Calculated properties

compound	symmetry	system	experiment	method	result
rocksalt TaC	Fm-3m	+4.5% axial strain in the [110] direction	unstrained TaC (fcc, Fm-3m): density = 14.48 g/cm³	r2SCAN	mass density 14.11 g cm⁻³; mean nearest-neighbour distance 2.218 Å; minimum first-shell coordination distance d_min of C 2.218 Å; longest center-to-vertex distance in the C coordination polyhedron 2.265 Å; mean ε_trans -1.084 %
VNb4CN4	P-6m2	-	-	PBEsol	density of states N(E) averaged over approximately EF ± 0.2 eV 0.312 states/eV per atom; VRH shear modulus G 200.8 GPa; E_Hill 499.5 GPa; elastic stiffness constant C11 557.3 GPa; elastic stiffness constant C12 225.8 GPa; elastic stiffness constant C13 138.4 GPa
Na3SbS2Se2	Fmm2	-	-	PET-OMAD-S (machine-learned potential)	enthalpy of formation -0.74 eV/atom
CsBrCl2	R-3m	-	-	LDA	elastic stiffness constant C13 4.63 GPa; elastic stiffness constant C33 60.33 GPa; elastic stiffness constant C44 5.95 GPa; ν_VRH 0.292; speed of sound (longitudinal, polycrystalline) 2.817 km/s; polycrystalline shear wave velocity 1.526 km/s
AgLaPbSeTe2	Cmcm	-	-	BLYP	mh* (harmonic average over directions) 0.584 m₀
CdAg5Sr	I-4m2	-	-	SevenNet-l3i5 (machine-learned potential)	VRH shear modulus G 15.56 GPa; E_Hill 42.96 GPa; elastic stiffness constant C11 78.26 GPa; elastic stiffness constant C12 55.72 GPa; elastic stiffness constant C13 42.92 GPa; elastic stiffness constant C33 99.84 GPa
W3N2	R-3m	-	-	MS-PBEl	volume 11.3 Å3/atom
orthorhombic SnPd	-	-	-	PBEsol	minimum optical phonon frequency ω_min at the Γ point (imaginary modes negative) 67.08 cm^-1
SnPd5	C2/m	biaxial ε∥ = -3%, (010) plane	-	PBEsol	density of states N(E) averaged over approximately EF ± 0.2 eV 0.599 states/eV per atom; total energy per atom referenced to zero strain 18.51 meV/atom; mean in-plane stress (negative in compression) -7.262 GPa
RhPdSc2	P4/mmm	-	-	PBEsol	elastic Debye temperature θD 322.0 K
PtSn2S3Se3	P3m1	-1.2% axial strain in the [0001] direction	-	r2SCAN+D3(BJ)	mean ε_trans 0.112 %
VCdAg2Te4	I-42m	-1.5% axial strain in the [001] direction	-	HSE06	density of states N(E) averaged over approximately EF ± 0.2 eV 0.285 states/eV per atom; electron spin polarization in an energy window around EF 66.51 %; largest local spin magnetic moment μ_spin 1.999 Bohr magnetons; total energy per atom referenced to zero strain 0.410 meV/atom; uniaxial stress (tension positive) -0.272 GPa